Calculated properties

* SiO2 on Si(001) under 1.5% biaxial tension, O atom (bonded to 2 Si at 1.63 to 1.70 Å with an angle of 148°; 2.2 Å from the defect's centre; 1.8 Å into the Si from the interface) at a Si vacancy (charge 0; 2.1 Å into the Si from the interface) in a stack: r2SCAN ΔSCF on HSE06 geometries (remark: atoms' shifts narrowly missed their lab check; one small model of the interface; atoms move off their sites; includes this model's interface dipole) O 1s core-level shift with respect to the mean binding energy in the interior of a-SiO2 without the defect -1.91 eV
* amorphous Ga-Zn-O with Ga:Zn = 1:5, O atom (bonded to 4 Zn; 3.81 Å from the defect) at an O vacancy with one H 2.3 Å away (charge -1; as H on metal; the missing O was bonded to 2 Ga and 1 Zn; the metals nearest to the vacant site are Ga at 1.6 Å, Ga at 1.8 Å, Zn at 2.5 Å, Zn at 2.9 Å and Zn at 3.3 Å): HSE06 on r2SCAN geometries (remark: such values missed their lab check; a learned potential made the glass; metals trap two of the electrons, and in HSE06 such forms are almost never as stable as charge +1) C_Q(¹⁷O) -1.67 MHz
* Si-for-Mo substitution at the CSL interface of tetragonal MoSi2(110) and WC-type TaN(0001) (Ta-terminated), one antisite atom per 0.71 nm², matched at 4:9 surface cells, rotated by 0.1°, TaN strained by 2.8% and 2.5%: r2SCAN (remark: not checked against measurements; an idealized interface, with no sites tried inside the TaN) impurity segregation energy at the most favourable site with respect to a substitutional lattice site in bulk MoSi2 (negative = exothermic) -3.74 eV
* monoclinic HfO2, C–W defect pair (C_O–W_Hf), charge +1, spin 1/2, on the O site with 4 Hf at a mean 2.20 Å, about C1 symmetry, nucleus: W with 6 O at 1.89 to 2.25 Å and 1 C at 1.91 Å, part of the defect, 1.91 Å from the atom with the most spin: HSE06 (remark: transition-metal guests' couplings missed their lab check; this charge is never the stable one; the PAW potential made test molecules' isotropic parts too large; the isotropic part lacks core polarization; in a test radical the isotropic part was over 25% off the all-electron value) ¹⁸³W hyperfine tensor principal value of smallest magnitude -14.4 MHz, principal ¹⁸³W hyperfine coupling constant (second largest in magnitude) -23.4 MHz, ¹⁸³W hyperfine coupling A_zz (principal component with the largest absolute value) -25.9 MHz
* amorphous Ga-Zn-O with Ga:Zn = 1:1, 13 O atoms (those within 4 Å of the defect) at an O vacancy (charge +2; the missing O was bonded to 1 Ga and 2 Zn; nearest metals Zn at 1.9 Å, Ga at 2.4 Å, Zn at 2.4 Å, Ga at 2.7 Å and Zn at 2.8 Å): r2SCAN (remark: not checked against measurements; a learned potential made the glass; without the cell's charged background, about 0.2 eV higher per unit of positive charge) average initial-state O 1s core-level binding energy shift relative to the same atoms in the defect-free structure 0.22 eV
* an O vacancy with added Cl near the interface of monoclinic HfO2(001) on amorphous SiO2, 0.7 Å into the monoclinic HfO2 from interface 1: HISS (remark: one site in one model; the defect moves or rebonds away from this site; not checked against measurements) binding energy of Cl relative to a free Cl atom (positive if bound), charge state +1 before and after binding 3.02 eV, binding energy (positive if bound) relative to a free Cl atom (Fermi level at the VBM of monoclinic HfO2) -1.45 eV, binding energy (positive if bound) relative to a free Cl atom (Fermi level at mid-gap of monoclinic HfO2) 1.81 eV
* interstitial H near the interface of pseudomorphic Si on Si0.75Ge0.25(001), 6.8 Å into the Si from interface 1, bonded to 2 Si at charge +1, bonded to 1 Si at charge -1: r2SCAN (remark: one site in one model; a metastable level in HSE06; the same calculation in HSE06 missed its lab check) E_t − E_v (0/-1), Si0.75Ge0.25 0.33 eV
* water-solvated [Te(C3H3O4)(OH)3(H2O)] complex, square pyramidal, singlet, ligand bound by 1 carboxyl O, protonated at carboxyl O; ligand, in any protonation state: malonate: ωB97M-V/SMD//B3LYP-D4 with 12 explicit outer waters summed IAO partial charge of the outer waters 0.00 e
* initially bare m-WO3(001) at an oxygen replacement density of 0.9 nm⁻², with 2 F taking the place of each O, 1.08 nm² cell: r2SCAN+rVV10 (remark: from a provisional projection) initial-state average ICOHP of the back bonds to O left unbroken, for surface W that gains 1 added F neighbors -7.57 eV, post-modification mean ICOHP of surviving back bonds to O at surface W bonded to 1 added F -7.64 eV
* surface step Rh(hfac)* + O* → Rh(CF3C(O)CC(CF3)O)* + OH* on Rh(100), hfac: hexafluoroacetylacetonate: RPBE//rev-vdW-DF2 (remark: a bond is so stretched that an adsorbate may be little more than its pieces; the barrier may be too low, as DFT didn't follow the whole path) activation energy E_a (reference: reactants adsorbed separately) 1.30 eV
* ClF3 adsorbed on a bare In0.5Ga0.5As(110) slab, coverage 0.69 per nm², reacted: split into Cl (on As and In), F (on Ga), F (on In) and F (on Ga and In), 3 Cl-F bonds opened: r2SCAN+rVV10 (remark: this method missed its lab check; the alloy is an ordered stand-in; other products may be lower) energy change on reactive adsorption of the gas-phase molecule (negative if exothermic) -9.07 eV
* (110) face of GaAs whose topmost Ga atoms each carry one OH and whose topmost As atoms each carry one H, band of the bend of OH bonded to Ga (the higher in wavenumber of 2 such; one mode per cell) at the reacting site after the step O-H* + SiMe3(NMe2) → O-SiMe3* + HNMe2, 1.4 nm² cell: PBEsol (remark: not checked against measurements; the product may have lower forms; rough, from few k-points) in-plane IR intensity per cell (x + y) 190 km/mol
* InSb (F-43m) with Be on 3.12% of the In sites (4.5×10²⁰ cm⁻³), periodic array of neutral dopants, at the undoped r2SCAN+rVV10 lattice, no spin-orbit coupling: HSE06 on r2SCAN geometries (remark: not checked against measurements) free holes per dopant 1, calculated undoped host band gap 0.317 eV
* wurtzite ZnS with Cd on 41.7% of the cation sites, stress-free, one quasi-random Zn28Cd20S48 cell, uniform polarization reversal through the layered hexagonal structure: PBEsol (remark: not checked against measurements) energy barrier for polarization reversal 272.9 meV per formula unit, energy offset of the reversed-polarization state from the starting state, without dopant migration -0.2 meV per formula unit, switched charge density along c divided by two (P_s) 59.7 μC/cm2
* m-ZrO2, As on the O site, on the O site with 3 Zr neighbours at a mean 2.09 Å, net spin 0 μB at charge +3 and 1 μB at charge +2, in a metastable form at charge +3: HSE06 (remark: it has rearranged away from the named sites; one charge is never the lowest (negative U); such values missed their lab check) E_rel (q = +3, from the q = +2 geometry) 1.60 eV, electron–phonon coupling strength (Huang–Rhys factor) in charge state +3, from the geometry of charge state +2 33, effective phonon energy at charge +3, +3/+2 configuration coordinate 45 meV, E_rel (q = +2, from the q = +3 geometry) 1.38 eV, electron–phonon coupling strength (Huang–Rhys factor) in charge state +2, from the geometry of charge state +3 50, effective phonon energy at charge +2, +3/+2 configuration coordinate 24 meV
* magnesium oxide (MgO), Ga on the Mg site, net spin 0 μB at charge +1 and 1 μB at charge 0: r2SCAN (remark: one charge is never the lowest (negative U); such barriers missed their lab check, and real ones can be far lower) classical activation energy for hole capture at charge 0, from the CC diagram 1.92 eV
* reaction Ru(Me-amd)2(CO)2(g) + 4 H2O(g) → Ru(s) + 4 HCN(g) + 6 CO(g) + 11 H2(g), Me-amd: N,N'-dimethylacetamidinate: ωB97M-V with measured sublimation enthalpies (remark: this method missed its lab check) enthalpy of reaction at 298 K 11.60 eV
* gaseous TaOI, name: iodooxotantalum: ωB97M-V//ωB97X-D3(BJ) (remark: not checked against measurements; a ground state's spin is unsure; lacks much of the ion's spin-orbit lowering) adiabatic electron affinity (AEA) 2.00 eV
* O-site N with added H close to the a-Al2O3/a-In3GaZn2O8 interface, 6.9 Å into the amorphous In3GaZn2O8 from interface 1: HSE06 (remark: one site in one model; not checked against measurements) binding energy of H relative to a free H atom (positive if bound), charge state 0 before and after binding 5.00 eV, energy required to remove the H atom to a free atom, with the Fermi level at the CBM of amorphous In3GaZn2O8 3.75 eV
* amorphous In-Zn-O with In:Zn = 1:2, O atom (bonded to 2 In and 2 Zn; 3.13 Å from the defect) at an O vacancy holding one H (charge +1; as H on metal; the missing O was bonded to 4 Zn; nearest metals Zn at 1.9 Å, Zn at 1.9 Å, Zn at 2.4 Å, Zn at 3.1 Å and Zn at 3.2 Å): r2SCAN (remark: not checked against measurements; a learned potential made the glass; without the cell's charged background, about 0.2 eV higher per unit of positive charge; with the core hole its sign may differ) O 1s binding energy shift in the initial-state approximation, relative to the O mean in the pristine film 0.29 eV, O 1s BE shift (initial state only, same atom, defective minus pristine) -0.02 eV
* hafnium zirconium oxide (HfZrO4) in Pc, F–Mg defect pair (F_O–Mg_Hf), polar orthorhombic phase, Hf and Zr in alternate (001) planes, charge 0, spin 1/2, on the O site with 1 Hf and 2 Zr at a mean 2.11 Å, about C1 symmetry, nucleus: Mg with 6 O at 2.09 to 2.34 Å and 1 F at 2.28 Å, part of the defect, 2.1 Å from the atom with the most spin: PBEsol on HSE06 geometries (remark: this charge is never the stable one; the isotropic part lacks core polarization) isotropic hyperfine constant a(²⁵Mg) 2.78 MHz, anisotropic ²⁵Mg hyperfine coupling constant b (A∥ = a + 2b) -0.16 MHz
* aqueous conversion of [RuO(C2O4)(H2O)3] (octahedral, triplet, ligand bound by 2 carboxyl O) to [Ru(C2O4)(OH)2(H2O)] (trigonal bipyramidal, singlet, ligand bound by 2 carboxyl O), balanced by liquid water; ligand, in any protonation state: oxalate: LC-ωPBE-D3(BJ)/SMD//B3LYP-D4 with no outer waters (remark: not checked against measurements) ΔG⦵ at 25 °C 30.9 kJ/mol
* parallel-oriented bilayer of GaSe-type GaTe sliding with AbbA BccB as the initial and AbbA CaaC as the final stacking, sites lettered from the bottom, anions in capitals: HSE06-D3(BJ) on r2SCAN+rVV10 geometries (remark: not checked against measurements) change in the electrostatic potential step (top vacuum minus bottom vacuum) 74.9 mV, half the magnitude of the change in 2D out-of-plane polarization on switching 0.331 pC/m
* I atom loss from gaseous FeI2(CO)2 to form FeI(CO)2: CCSD(T)//ωB97X-D3(BJ) (remark: not checked against measurements; a ground state's spin is unsure) energy required to break the bond at T = 0 K 2.14 eV